the gas-phase dissociative ionization e⁻ + AlH2(NEtMe) → AlH2⁺ + NEtMe + 2 e⁻; B2GP-PLYP-D3(BJ)//ωB97X-D3(BJ) (remark: not checked against measurements); 0 K thermochemical threshold energy: 11.10 eV
the gas-phase dissociative electron attachment e⁻ + SnHMe3 → SnHMe2⁻ + CH3; ωB97M-V//ωB97X-D3(BJ) (remark: not checked against measurements); 0 K thermochemical threshold energy: 1.36 eV
electron-impact dissociative attachment of CrOCl₃ gas forming CrOCl₂ and Cl⁻; PBE0-D3(BJ)//ωB97X-D3(BJ) (remark: not checked against measurements); 0 K thermochemical threshold energy: -1.37 eV
gas-phase dissociative ionization e⁻ + GaF3(py) → GaF2(py) + F⁺ + 2 e⁻, py: pyridine; r²SCAN-D4//ωB97X-D3(BJ) (remark: not checked against measurements); 0 K thermochemical threshold energy: 23.09 eV
reaction B₂Cl₄(g) + e⁻ → BCl₂⁺(g) + BCl₂⁻(g) + e⁻, parent molecule: diboron tetrachloride; B2GP-PLYP-D3(BJ)//ωB97X-D3(BJ) (remark: not checked against measurements); 0 K thermochemical threshold energy: 10.34 eV
dissociative electron attachment to gas-phase InH₂(PH₃) producing InH₂⁻ and PH₃; ωB97M-V//ωB97X-D3(BJ) (remark: not checked against measurements); 0 K thermochemical threshold energy: -1.06 eV
Cl atom elimination from RhCl₃ upon gas-phase electron capture to leave the RhCl₂⁻ anion; CCSD(T)//ωB97X-D3(BJ) (remark: not checked against measurements; a ground state's spin is unsure); 0 K thermochemical threshold energy: -1.32 eV
e + GaH(NH₂) → NH₂ + GaH+ + 2e (dissociative ionization, gas phase); r²SCAN-D4//ωB97X-D3(BJ) (remark: not checked against measurements); 0 K thermochemical threshold energy: 10.62 eV
electron-impact dissociative attachment of PHCl₂ gas forming PCl₂ and H⁻; PBE0-D3(BJ)//ωB97X-D3(BJ) (remark: not checked against measurements); 0 K thermochemical threshold energy: 2.32 eV
e + VO(NH₂) → NH₂ + VO+ + 2e (dissociative ionization, gas phase); B2GP-PLYP-D3(BJ)//ωB97X-D3(BJ) (remark: not checked against measurements); 0 K thermochemical threshold energy: 10.51 eV
electron-induced loss of a singly charged bromine cation from gas-phase SiF₃Br leaving neutral SiF₃ and 2 free electrons; ωB97M-V//ωB97X-D3(BJ) (remark: not checked against measurements); 0 K thermochemical threshold energy: 15.96 eV
gas-phase dissociative ionization e⁻ + SnH3(NEt2) → SnH2(NEt2) + H⁺ + 2 e⁻; B2GP-PLYP-D3(BJ)//ωB97X-D3(BJ) (remark: not checked against measurements); 0 K thermochemical threshold energy: 16.49 eV
gas-phase dissociative ionization e⁻ + B(iPr)Cl2 → B(iPr)Cl⁺ + Cl + 2 e⁻; ωB97M-V//ωB97X-D3(BJ) (remark: not checked against measurements); 0 K thermochemical threshold energy: 11.64 eV
the gas-phase dissociative ionization e⁻ + Co(NO) → Co + NO⁺ + 2 e⁻; r²SCAN-D4//ωB97X-D3(BJ) (remark: not checked against measurements; the double hybrid and the other functionals disagree; a ground state's spin is unsure; lacks the spin-orbit correction); 0 K thermochemical threshold energy: 11.38 eV
the gas-phase dissociative ionization e⁻ + SiH(OMe)2 → SiH(OMe) + OCH3⁺ (rearranged) + 2 e⁻; PBE0-D3(BJ)//ωB97X-D3(BJ) (remark: not checked against measurements); 0 K thermochemical threshold energy: 10.66 eV
gas-phase ion-pair formation e⁻ + GeCl2(OMe2) → GeCl2⁻ + Me2O⁺ + e⁻; PBE0-D3(BJ)//ωB97X-D3(BJ) (remark: not checked against measurements); 0 K thermochemical threshold energy: 8.76 eV